DFT results

Br6Fr2KY (space group Fm-3m), (110) surface, 16.5 Å thick layer by r²SCAN → surface energy 0.15 J/m^2
KP (space group P212121) by MS-PBEl → theoretical band gap 1.59 eV